Calculated properties

HISS run on ferroelectric orthorhombic HfO₂, Hf-site Y, overall spin moment 2 μB when the defect charge is +1, 1 μB when it is 0 (remark: the same atoms are lower as another defect; such values missed their lab check) finished: emission FWHM at 0 K for electron capture in charge state +1 = 0.56 eV
DFT-r2SCAN run on wurtzite GaN, Ga-site Ag, overall spin moment 2 μB when the defect charge is 0, 1 μB when it is -1 (remark: such values missed their lab check) finished: emission FWHM at 0 K for electron capture in charge state 0 = 0.34 eV, PL FWHM (0 K, hole capture, initial charge -1) = 0.32 eV